{"formula": "HCOOH(ads) on O-precovered Ru(10-15) with an O areal density of 8.9 × 10^14 cm⁻²", "case": "lateral cell area: 1.35 nm²", "xc": "r²SCAN+rVV10//rev-vdW-DF2", "remark": "the same calculation in rev-vdW-DF2 missed its lab check on clean surfaces; an adsorbed state may be short-lived; the search may have missed a lower arrangement of the layer", "weakening of adsorption relative to the clean surface (positive if weaker) [eV]": 0.41}
{"formula": "an extra Ag atom in amorphous Si2N2O", "case": "charge +1, mean over cells' lowest sites", "xc": "r2SCAN", "remark": "this method missed its lab check; a learned potential made the glass; the guest binds to a flaw of the glass in some cells", "first-neighbour distance of the Ag atom [Å]": 2.29}
{"formula": "nitrogen substituting for oxygen in amorphous gallium zinc oxide with Ga:Zn = 1:1", "case": "mean for 6 sites with 2 gallium and 1 zinc next to the defect anion, Fermi level at the bottom of the conduction band, ½N2 and ½O2 as references", "xc": "HSE06", "remark": "a learned potential made the glass; not checked against measurements, and a related check on crystals missed; a single hole may be bound too weakly", "ΔE_f (charge 0) [eV]": 4.48}
{"formula": "SiH2I2 on silicon-terminated tetragonal MoSi2(112) with a pre-existing CO coverage of 9.7 per nm²", "case": "lateral cell area: 1.24 nm²", "xc": "rev-vdW-DF2", "remark": "the surface itself rearranges; the layer rearranges into a lower form than its reference; an adsorbed state may be short-lived; the layer has a lower arrangement that the search missed; may include a further rebuilding of the surface", "shortest adsorbate-to-substrate I–Si bond distance [Å]": 2.89, "longest iodine-silicon bond length in the adsorbate [Å]": 2.52, "Si–H bond distance in the adsorbate [Å]": 1.48}
{"formula": "surface reaction SiClN(CH3)2_ads → N(CH3)2_ads + SiCl_ads at the Si/Ti-terminated (0001) surface of Ti5Si3", "xc": "harmonic transition-state theory on optB88-vdW//rev-vdW-DF2", "remark": "the same calculation in rev-vdW-DF2 missed its lab check on barriers; the program warned about an electronic state", "log10 of the forward rate constant in s⁻¹ at 200 °C": 1.2, "log10 of the forward rate constant in s⁻¹ at 300 °C": 3.5, "log10 of the forward rate constant in s⁻¹ at 400 °C": 5.0, "300 °C reverse rate constant per site at unit coverages, log10(k/s⁻¹)": 5.3}
{"formula": "scandium trialuminide", "sg": "#221", "case": "Sb-on-Sc substitution (Sb_Sc)", "xc": "PBEsol on r²SCAN geometries", "remark": "not checked against measurements", "solution energy of Sb relative to bulk Sb and bulk Sc [eV]": 4.01}
{"formula": "beta-gallium(III) oxide", "sg": "#12", "case": "F–Zn defect pair (F_O–Zn_Ga), charge +1, spin 1/2, on the Ga site with 4 O at a mean 1.84 Å and the O site with 3 Ga at a mean 1.91 Å, about C1 symmetry, nucleus: Ga with 6 O at 1.92 to 2.07 Å, 2.03 Å from the atom with the most spin", "xc": "DD-PBE0 on HSE06 geometries", "remark": "the isotropic part lacks core polarization", "A_iso(⁶⁹Ga) [MHz]": -45.7, "axial hyperfine coupling constant b of ⁶⁹Ga (with A∥ = a + 2b) [MHz]": -0.12}
{"formula": "Si", "sg": "Fd-3m", "case": "interstitial Ge at the Frank partial of interstitial type, Burgers vector 1/3⟨111⟩, line along ⟨110⟩, fault plane (111), core structure: 5/7 ring, with every atom fourfold, one defect per 15.4 Å of line", "xc": "HSE06 on r²SCAN geometries", "remark": "not checked against measurements", "equilibrium charge state q at the dislocation core for E_F = E_VBM + E_g/2 [e]": 0.00, "ground-state charge of the defect in bulk material away from the dislocation, E_F at the middle of the band gap [e]": 2, "(+2/0) transition level above the bulk valence band maximum for the defect in bulk material [eV]": 0.63}
{"formula": "Cu", "sg": "Fm-3m", "case": "Ru-Ti pair (Ru on Cu's site and Ti on Cu's site), 108-site supercell", "xc": "PBEsol on rescaled r²SCAN geometries", "remark": "not checked against measurements; the interaction reaches far, so further shells and periodic images may matter; only an order of magnitude, with no vibrational entropy", "log₁₀ K_pair at 100 °C (dilute-limit equilibrium ratio of pair concentration to the product of isolated-solute concentrations, all per host atom)": 11.4, "log₁₀ K_pair at 400 °C (dilute-limit equilibrium ratio of pair concentration to the product of isolated-solute concentrations, all per host atom)": 6.8}
{"formula": "the reaction Ir(MeCp)(cod)* → Ir(cod)* + (MeCp)* on Ir(111) precovered with 5.6 NH per nm²", "case": "1.61 nm² cell, cod: 1,5-cyclooctadiene", "xc": "r²SCAN+rVV10//rev-vdW-DF2", "remark": "the same calculation in rev-vdW-DF2 missed its lab check on clean surfaces' barriers; the layer has a lower arrangement that the search missed; the search may have missed a lower arrangement of the layer; DFT didn't follow the whole path; it binds differently on the clean surface; the clean surface's value is doubtful", "transition-state destabilization relative to the clean surface, both energies referenced to the gas (positive = less stable) [eV]": 1.30}
{"formula": "free-standing (001) slab of monoclinic (P21/c) Hf0.5Zr0.5O2 with 6 cation layers", "case": "2×1 cell with Hf and Zr in alternating planes, unpassivated surfaces, 2 Ga replacing Hf and 1 O vacancy per 53-Å² cell, dopants in cation layer 2 counted from the side with the lower vacuum level before doping", "xc": "r²SCAN on r²SCAN+rVV10 geometries", "remark": "not checked against measurements; includes a lasting rearrangement of the host", "incorporation energy per Ga dopant from β-Ga2O3, with monoclinic HfO2 as by-product [eV per Ga]": 0.604, "doping-induced change in the work function difference between faces (initially higher vacuum-level face minus initially lower) [eV]": -0.56}
{"formula": "molybdenum phosphide", "sg": "#187", "case": "Pd diffusing by the vacancy mechanism, at a Mo lattice site with a paired Mo vacancy, rich limits bounded by the pure elements or by spontaneously forming vacancies, no competing compounds included", "xc": "PBEsol on r²SCAN geometries", "remark": "the same calculation in r2SCAN missed its lab check; a structure wasn't relaxed in its final electronic state; an upper bound; diffusion in real samples may be far faster", "Q with thermal equilibrium vacancies (Mo-rich limit) [eV]": 6.28, "Q with thermal equilibrium vacancies (P-rich limit) [eV]": 4.75}
{"formula": "the reaction MoOF4* → MoF4* + O* on Mo(110) precovered with 14.3 Al per nm²", "case": "1.12 nm² cell", "xc": "rev-vdW-DF2", "remark": "this method missed its lab check on clean surfaces' barriers; an adsorbed state may be short-lived; it may split as it lands; the barrier may be far too high, as the path may not begin at the reactant's lowest pose; the barrier may be far too high, as the top wasn't joined to the reactant; no saddle, as the path falls straight to the products", "energy barrier of the proposed pathway from the adsorbed reactant [eV]": 0.38}
{"formula": "β-Si3N4(0001) with surface densities of 6.0 nm⁻² for OH and 6.0 nm⁻² for NH", "case": "band of the bend of OH bonded to Si (mixed with the Si-O stretch of OH bonded to Si; the lower in wavenumber of 2 such; one mode per cell) at the reacting site after the step O-H* + HfCl4 → O-HfCl3* + HCl, A_cell = 1.5 nm²", "xc": "PBEsol", "remark": "not checked against measurements; the product may have lower forms; rough, from few k-points", "infrared intensity per cell, sum of the two in-plane polarizations [km/mol]": 580}
{"formula": "gaseous NHSiMe3", "case": "name: trimethylsilylaminyl radical", "xc": "binary-encounter-Bethe (BEB) theory on G0W0 levels//ωB97X-D3(BJ)", "remark": "this method missed its lab check", "maximum total electron-impact ionization cross section [Å²]": 15.2}
{"formula": "monoclinic ZrO2", "sg": "P21/c", "case": "Sc on Zr's site next to Sc on Zr's site, charge -1, spin 1/2, about C1 symmetry, nucleus: Zr with 7 O at 2.05 to 2.24 Å, 2.24 Å from the atom with the most spin", "xc": "DD-PBE0 on HSE06 geometries", "remark": "this charge is never the stable one; the isotropic part is numerically unsure by about 3 MHz; the isotropic part lacks core polarization", "isotropic hyperfine parameter a for zirconium-91 [MHz]": 9.02}